Within r2SCAN+rVV10, trigonal Cs₃KMo₂S₈ (space group P3̄m1, No. 164) is found to have a number of electrons in occupied 5p states per Cs atom of 6.0, a band center ε_5p − E_VBM of occupied Cs states of -7.29 eV, a number of electrons in occupied 3p states per K atom of 6.0, a band center ε_3p − E_VBM of occupied K states of -12.85 eV, a number of electrons in occupied 4d states per Mo atom of 4.9 and a number of electrons in occupied 3p states per S atom of 4.6.
orthorhombic NaAg₂HCl₄ (space group Fmm2, No. 42) was studied in r2SCAN shifted to the HSE06 gap, where its n(0) equals 1.82, its high-frequency dielectric constant equals 3.31, its index of refraction at 589 nm equals 1.86, its birefringence in the long-wavelength limit equals 0.151, its double refraction for 589 nm light equals 0.163 and its reciprocal dispersive power equals 32.
Within r2SCAN, tetragonal NbPd₂Ag (space group P4/mmm, No. 123) is found to have a mean atomic volume of 16.1 Å^3/atom.
Within r2SCAN+rVV10, LiTlCl4 (space group P-42c) is found to have an in-plane electron effective mass m*ab of 0.62 m_0 and an electron m* (∥ c) of 1.0 m_0.
orthorhombic LaRhPd (space group Imma, No. 74) was studied in r2SCAN, where its plasma frequency equals 3.41 eV, its root-mean-square Fermi velocity equals 3.90 ×10⁵ m/s, its resistivity–mean free path product (ρλ) equals 17.0 ×10⁻¹⁶ Ω m², its smallest intraband plasma frequency equals 3.28 eV, its ħω_p (max) equals 3.64 eV and its ρ0λ along the best axis equals 15.1 ×10⁻¹⁶ Ω m².
Within HSE06, monoclinic Rb₅NaF₆ (space group C2/m, No. 12) is found to have a calculated direct gap Eg^dir of 7.60 eV and a bandgap calculated with spin–orbit coupling (SOC) of 7.59 eV.
Within r2SCAN, orthorhombic Mg₃ZnGa₂ (space group Ibam, No. 72) is found to have an interband contribution to ε2 at 3 eV of 13 and an interband contribution to ε2 at 5 eV of 2.4.
C3H10Cl2N2O4 (space group P-1) was studied in r2SCAN+rVV10 shifted to the HSE06 gap, where its n(0) equals 1.59, its high-frequency dielectric constant equals 2.51, its index of refraction at 589 nm equals 1.60, its birefringence in the long-wavelength limit equals 0.054, its double refraction for 589 nm light equals 0.056 and its reciprocal dispersive power equals 76.
rhombohedral Ta₃Fe₄Ga (space group R3̄m, No. 166) was studied in r2SCAN, where its plasma frequency equals 1.64 eV, its root-mean-square Fermi velocity equals 2.00 ×10⁵ m/s, its resistivity–mean free path product (ρλ) equals 39.6 ×10⁻¹⁶ Ω m², its smallest intraband plasma frequency equals 1.57 eV, its ħω_p (max) equals 1.67 eV and its ρ0λ along the best axis equals 38.6 ×10⁻¹⁶ Ω m².
Within r2SCAN, orthorhombic KNbWO₆ (space group Ima2, No. 46) is found to have an atomisation energy per atom including spin-orbit effects of 6.13 eV per atom.
triclinic C₁₄H₁₄BrFO (space group P1, No. 1) was studied in r2SCAN+rVV10, where its K/G equals 2.11, its longitudinal elastic wave velocity (vl) equals 3.57 km s⁻¹, its transverse elastic wave velocity vt equals 1.92 km s⁻¹, its Debye velocity equals 2.15 km s⁻¹, its Debye temperature θD equals 303 K and its minimum phonon thermal conductivity equals 0.93 W/(m·K).
Ta3NbSn (space group C2/c) was studied in r2SCAN, where its number of electrons in occupied 5p states per Sn atom equals 2.9 and its occupied Sn 5p band center relative to the Fermi level equals -3.47 eV.
trigonal Mg₂NiO₃ (space group P3̄m1, No. 164) was studied in r2SCAN+U, where its electron DOS effective mass equals 4.4 m_0, its effective conduction band density of states (300 K) equals 2.3e+20 cm⁻³, its gap to the next-higher conduction band in the same spin channel equals 0.17 eV, its E_CBM(opposite spin) − E_CBM equals 0.46 eV, its valence-band hole effective mass equals 2.5 m_0 and its mh* (DOS) equals 2.8 m_0.
Within r2SCAN, LaRh2As2 (space group I4/mmm) is found to have an optical dielectric constant (real part, 633 nm) of 0.18 and an imaginary permittivity ε″ at 633 nm of 15.
hexagonal Pd₃AgAu₃ (space group P6₃/m, No. 176) was studied in r2SCAN, where its C_abs/V of a small sphere in water (400–700 nm) equals 19 μm²/μm³ and its C_abs/V of a small sphere in water (700–1350 nm) equals 5.2 μm²/μm³.
tetragonal HfNi₁₅Sb₄ (space group P4/mmm, No. 123) was studied in r2SCAN, where its number of electrons in occupied 5p states per Sb atom equals 3.6 and its occupied Sb 5p band center relative to the Fermi level equals -5.49 eV.